Simulation summary

| formula | symmetry | case | functional | remark | principal ³³S hyperfine value (smallest in size) [MHz] | principal ³³S hyperfine value (middle in size) [MHz] | principal ³³S hyperfine value (largest in size) [MHz] |
|---|---|---|---|---|---|---|---|
| alpha-quartz SiO2 | P3221 | B on Si's site next to S on O's site, charge 0, spin 1/2, about C1 symmetry, nucleus: S with 1 Si at 2.09 Å, part of the defect and with the most spin | HSE06 hybrid DFT | the isotropic part lacks core polarization | -73.0 | -73.9 | 177 |
| 4H-SiC | P63mc | S on C's site next to Ti on Si's site, 4H polytype, charge +1, spin 1/2, on the quasi-cubic site of C and the quasi-cubic site of Si, about Cs symmetry, nucleus: S with 3 Si at 2.17 to 2.19 Å and 1 Ti at 2.39 Å, part of the defect, 2.39 Å from the atom with the most spin | HSE06 hybrid DFT | not fully relaxed; the isotropic part lacks core polarization | -9.59 | -10.2 | -10.6 |